DFT results

Task: estimate the r2SCAN result for PdPt2Al6 in P-3m1.
Answer: width of the transparency window above the lowest plasmon 0.00 eV, width of the hyperbolic energy window 0.00 eV, chroma C* 22, L* 94, CIE a* -6 and b* (yellowness/blueness) 21